DFT results

formula & symmetry & functional & electronic density of states at the Fermi level N(E$_{F}$) [per eV per atom] \\
\hline
VNi2Ru & I-4m2 & r²SCAN & 0.99 \\